Computed values

According to r²SCAN+D3(BJ), C4H8N2O2Se (space group P-1, no. 2) (+3% strain along [010], no Poisson relaxation) (remark: doubtful) has an electron band mass of 3.90 m0.